Calculated properties

According to AM05, lanthanum ruthenium manganese oxide (La$_2$RuMnO$_6$) (Fm$\bar{3}$m, no. 225) has a density of states within about 0.2 eV of the Fermi level of 0.296 states/eV per atom, a spin polarisation near the Fermi level of -17.77 % and a largest spin moment on one atom of 2.553 μB. According to DFT (PBEsol), CuSc$_2$O$_3$S (P$\bar{6}$m2, no. 187) has a density of states within about 0.2 eV of the Fermi level of 0.348 states/eV per atom.